Calculated properties

PBE run on YNbO4 [P2/c], neutral vacant niobium site, 24-atom supercell finished: total spin magnetic moment of the cell = 5 μB, maximum atom-resolved spin moment = 0.911 μB
SevenNet-0+D3(BJ) (machine-learned potential) run on Zn2HfO4 [I41/amd], phosphorus incorporated on the oxygen sublattice, on 1 of 16 sublattice sites finished: substitution energy = 5.30 eV
LDA run on WCrSi4 [C2/m], cobalt incorporated on the chromium sublattice, on 1 of 6 sublattice sites (remark: doubtful: it includes the strain energy of another functional's geometry) finished: substitution energy = 0.96 eV
PBEsol run on InGa2AlP4 [P-4m2], oxygen incorporated on the phosphorus sublattice (next to 2 Al and 2 Ga), on 1 of 16 sublattice sites finished: calculated largest energy gap near the Fermi level = 0.304 eV, calculated HOMO-LUMO gap = 0.000 eV
MACE-MPA-0 (machine-learned potential) run on CoNiSi4 [P4/mmm], Fe substituting for Ni, 1 in 4 finished: substitution energy = 0.22 eV
PBE+U run on Rb3AgCr2O8 [P-3m1] (remark: doubtful) finished: conduction-band effective mass = 5.63 m₀
PBE run on beta-GaAlO3(001) slab, 16.8 Å slab finished: ionization energy = 6.98 eV
PBEsol run on LuScSi2O7 [C2] finished: harmonic average of the effective mass of holes over crystal directions = 3.099 m₀